Computed values

crystal & space group & system & theory & surface energy of the most stable facet and termination in the B-rich limit [J m⁻²] & work function of the most stable termination of the lowest-energy surface in the B-rich limit [eV] \\
\hline
VCr2B4 & Immm, orthorhombic & rich: B & r2SCAN & 2.63 & 4.85 \\